Compound  Space group  System  Method  Workfunction [eV]  expt.
AlZnAu₂La  I-4m2  (100) slab, thickness t = 4.2 Å  PBEsol  3.97  -
hcp silver  P6₃/mmc  (10-11) slab, thickness t = 4.4 Å  PBEsol  4.66  Ag (phase not stated): work function = 4.3 eV (in vacuum)
Sn₄CdTe₅  I4/m  (100) slab, thickness t = 19.7 Å  r2SCAN  4.25  -
ordered SnS₁.₅Te₀.₅  -  Bi dopant on a Sn site (Bi_Sn) (next to 4 S and 2 Te) in a sheet, on 1 of 12 sublattice sites  N12  5.72  -